Sb_Si at a Si dangling-bond site backed by three O atoms near the SiO2/4H-SiC{0001} interface, a-SiO2, 4.6 Å from interface 1 with the Si-terminated (0001) face of 4H-SiC by DFT (r2SCAN) (remark: one site in one model; not checked against measurements) => passivation reaction energy (negative if exothermic) exchanging atoms with rhombohedral Sb and Si (Fermi level at mid-gap of 4H-SiC) 1.48 eV
Si dangling bond (backed by two O and one Si) with Sb in place of the Si near the interface of SiO2 on Si(110), depth in a-SiO2 = 1.4 Å, relative to interface 1 by DFT (r2SCAN) (remark: one site in one model; not checked against measurements) => passivation reaction energy (negative if exothermic) exchanging atoms with rhombohedral Sb and Si (Fermi level at mid-gap of Si) 1.13 eV